Computed values

Q: What does r2SCAN meta-GGA give for a chemically disordered alloy of (ScxLu1−x)2O3 (x = 0.25) (Ia-3)?
A: The average Sc–O nearest-neighbor distance is 2.15 angstrom and the average Lu–O nearest-neighbor distance is 2.22 angstrom.

Q: What does r2SCAN+rVV10 give for a chemically disordered alloy of HfxZr1−xS3 (x = 0.9) (P21/m)?
A: The average Hf–S nearest-neighbor distance is 2.62 angstrom and the average Zr–S nearest-neighbor distance is 2.64 angstrom.

Task: estimate the r2SCAN meta-GGA result for a chemically disordered alloy of La3Ir0.25Sb0.75O7 (Cmcm).
Answer: average Ir–O nearest-neighbor distance 1.99 angstrom and average Sb–O nearest-neighbor distance 2.00 angstrom

Q: What does r2SCAN meta-GGA give for a chemically disordered alloy of SixTi1−xC (x = 0.969) (F-43m)?
A: The average Si–C nearest-neighbor distance is 1.89 angstrom and the average Ti–C nearest-neighbor distance is 2.01 angstrom.